Calculated properties

compound & system & method & remark & integral reaction energy at this coverage, averaged from zero coverage [eV] \\
\hline
iridium (100) surface, bare before adsorption, with 0.9 × 10¹⁴ Cl atoms/cm² adsorbed & reaction Cl(g) → Cl(surface), 1.18 nm² surface cell & RPBE//r2SCAN+rVV10 & r2SCAN+rVV10 missed its lab check & -2.91 \\
α-quartz SiO2(10-10) with 7.6 vicinal silanols per nm², after replacing 0.8 OH per nm² by Cl & reaction OH(surface) + 1/2 Cl2(g) → Cl(surface) + 1/2 O2(g) + 1/2 H2(g), 1.31 nm² surface cell & RPBE//r2SCAN+rVV10 & not checked against measurements & 2.00 \\